Calculated properties

| crystal | case | theory | bond order (Wiberg) of the Ge–Ge linkage to the departing fragment | intrinsic atomic orbital partial charge on the central germanium atom [e] | intrinsic atomic orbital (IAO) charge of the departing germanium [e] | bond order (Wiberg) of the nascent Ge–F bond |
|---|---|---|---|---|---|---|
| the first transition state in the aqueous cleavage of the Ge-Ge bond of GeH(SiH3)2-GeH3 (a cluster model of SiGe) by HF2⁻ | 3 further explicit waters, etchant at 1 mol/L, direct path with no adduct; at this point: Ge-F forms and Ge-Ge breaks | ωB97M-V/SMD//B3LYP-D4 | 0.05 | 0.51 | -0.39 | 0.53 |